DFT results

* YScGa2N4 (No. 119): GGA-PBEsol E_f -1.0 eV/atom
* NpO2F2 (No. 166), [11-20] axis strained by +3%, remaining dimensions unchanged: rVV10 nearest-neighbor distance averaged over all atoms 2.040 angstrom, minimum first-shell distance around O 1.773 angstrom, d_max from O to its first coordination shell 1.773 angstrom
* CsFeSb (No. 129), pressurized to 4 GPa: GGA-PBEsol volume 25 Å3/atom
* C6H14N4O4Te2 (P-1): rVV10 volume 12 Å3/atom